We ran rev-vdW-DF2 on MoO2I2 adsorbed on Mo(110) precovered with 5.3 I per nm² (1.12 nm² cell) (remark: the layer rearranges into a higher form than its reference, and a lower one may exist) and found that its shortest bond from adsorbate Mo to surface Mo is 2.46 Å, its shortest bond from adsorbate I to surface Mo is 2.90 Å, its shortest bond from adsorbate O to surface Mo is 2.02 Å, its longest Mo-I bond length within the adsorbate is 2.79 Å and its longest Mo-O bond length within the adsorbate is 2.21 Å.